{"formula": "W3GeSi5", "sg": "Fmm2", "case": "-3% [001] uniaxial strain", "xc": "LAK", "computed electronic band gap [eV]": 0.00}
{"formula": "HgZnSeTe", "sg": "R3m", "case": "-1% isotropic strain within the (10-10) plane", "xc": "Stillinger-Weber (force field)", "remark": "without LO-TO splitting", "highest optical phonon frequency at Γ [cm⁻¹]": 309}
{"formula": "B20 CoSi", "sg": "P213", "case": "-0.5% biaxial strain in the (001) plane", "xc": "PET-OMat-S (machine-learned potential)", "cell volume per atom [Å³ per atom]": 10.8}
{"formula": "orthorhombic chromium vanadate", "sg": "Cmcm", "xc": "GGA-PBE", "maximum first-shell O–neighbour separation r_max [Å]": 2.013}